DFT results

| Formula | System | Theory | Remark | r(Sc···O) of the scissile bond in the transition structure [Å] | net Bader charge on the adsorbate in the activated complex [e] | ΔE_ZPE‡ for the forward reaction [eV] |
|---|---|---|---|---|---|---|
| the reaction Sc(CH3C(O)CHC(CH2)O)(acac)2* → Sc(acac)2* + CH3C(O)CHC(CH2)O* on Sc/Si-terminated ScSi(010) (axes c < a < b) | acac: acetylacetonate | rev-vdW-DF2 | the saddle has no imaginary mode on a rigid slab | 4.12 | -2.98 | -0.02 |